{"formula": "otherwise H-covered Si(001)-2×1", "case": "band of the umbrella of SiH3 bonded to Ge (one mode per cell) at the reacting site after the step SiH3CH3(g) → SiH3* + CH3* (at neighbouring atoms of two dimers in one row (bare Ge and bare Ge)), 2.4 nm² cell", "xc": "PBEsol", "remark": "the product may have lower forms", "harmonic frequency ω [cm-1]": 803}
{"formula": "gaseous RhOF2", "case": "name: difluorooxorhodium", "xc": "ωB97X-D3(BJ)", "ω_1 (harmonic, 6 modes in ascending order) [cm-1]": 146, "ω_2 (harmonic, 6 modes in ascending order) [cm-1]": 160, "ω_3 (harmonic, 6 modes in ascending order) [cm-1]": 215, "ω_4 (harmonic, 6 modes in ascending order) [cm-1]": 642, "ω_5 (harmonic, 6 modes in ascending order) [cm-1]": 651, "ω_6 (harmonic, 6 modes in ascending order) [cm-1]": 1095}
{"formula": "gaseous PbS2⁺", "case": "doublet, cation of: lead disulfide", "xc": "ωB97X-D3(BJ)", "ω_1 (harmonic, 4 modes in ascending order) [cm-1]": 85, "ω_2 (harmonic, 4 modes in ascending order) [cm-1]": 90, "ω_3 (harmonic, 4 modes in ascending order) [cm-1]": 357, "ω_4 (harmonic, 4 modes in ascending order) [cm-1]": 503}
{"formula": "Hf1 O4 Zr1", "sg": "Pc, monoclinic", "case": "nearest-neighbor Va_Hf–H_i pair, polar orthorhombic phase, Hf and Zr in alternate (001) planes, charge -3, C1 symmetry, local vibrational mode: the highest of 2, mainly a stretch of O-H", "xc": "r2SCAN", "harmonic frequency ω [cm-1]": 3711, "harmonic vibrational frequency of the deuterated defect (H → D) [cm-1]": 2702, "¹⁸O-labelled mode wavenumber in the harmonic approximation (label replacing one ¹⁶O at 0.97 Å from the H of the defect) [cm-1]": 3699}
{"formula": "gaseous SiHBrI⁻", "case": "singlet, anion of: bromoiodosilyl radical", "xc": "ωB97X-D3(BJ)", "ω_1 (harmonic, 6 modes in ascending order) [cm-1]": 84, "ω_2 (harmonic, 6 modes in ascending order) [cm-1]": 288, "ω_3 (harmonic, 6 modes in ascending order) [cm-1]": 328, "ω_4 (harmonic, 6 modes in ascending order) [cm-1]": 696, "ω_5 (harmonic, 6 modes in ascending order) [cm-1]": 740, "ω_6 (harmonic, 6 modes in ascending order) [cm-1]": 2020}
{"formula": "pristine (0001) facet of alpha-Al2O3", "case": "band of the Al-N stretch of N bonded to Al and two C (mixed with the motion of the slab's own bonds; one mode per cell) at the reacting site after the step SiMe3(NMe2) → SiMe3* + NMe2*, computational cell 1.4 nm² in area", "xc": "r2SCAN+rVV10", "remark": "such values missed their lab check in r2SCAN+rVV10; the product may have lower forms", "harmonic frequency ω [cm-1]": 669, "ν̃_harm with H replaced by ²H [cm-1]": 634}
{"formula": "pristine Mo(110) slab", "case": "band of the in-plane vibration of H bonded to three Mo (the lower in wavenumber of 2 such; one mode per cell) at the reacting site before the step Br* + H* → HBr (earlier: HBr dissociates at a bond to H), computational cell 1.1 nm² in area", "xc": "r2SCAN+rVV10", "remark": "such values missed their lab check in r2SCAN+rVV10", "harmonic frequency ω [cm-1]": 804, "ν̃_harm with H replaced by ²H [cm-1]": 569}
{"formula": "4H-SiC", "case": "nearest-neighbor C_Si–N_C pair, 4H polytype, charge +1, Cs symmetry, local vibrational mode: the 2nd highest of 3", "xc": "RPBE at r2SCAN's lattice", "remark": "may lie within the host's longitudinal optical band", "harmonic frequency ω [cm-1]": 999}